Computed values

| Compound | Space group | Theory | Relative energy vs. the I4/mmm polymorph [meV atom⁻¹] |
|---|---|---|---|
| Ta2O5 | Cmmm | SevenNet-l3i5+D3(BJ) (machine-learned potential) | -175.7 |